Formula, Symmetry, Case, Theory, Remark, top zone-centre optical mode [cm^-1]
LiAu3Y4, P4/mmm, -, DFT-r2SCAN, without LO-TO splitting, 326
LaBi2O4Br, P4/mmm, -0.8% uniaxial strain along [100], r²SCAN+D3(BJ)-ATM, without LO-TO splitting, 518
YAgGe2S4, P2/m, -, DFT-PBEsol, without LO-TO splitting, 293
Zn4SeS2Te, I-4, -, DFT-PBEsol, without LO-TO splitting, 306
ScMnPb, P63/mmc, -, HISS, doubtful; without LO-TO splitting, 194
RbKZrF6, P312, -, PET-MAD-S 1.6 (machine-learned potential), without LO-TO splitting, 558
W2BiCuO8, P1, "+1% biaxial strain in the (001) plane, other dimensions held", DFT-PBEsol, without LO-TO splitting, 871
MgZnS2, I-42d, +3% uniaxial strain along [110], DFT-PBEsol, without LO-TO splitting, 342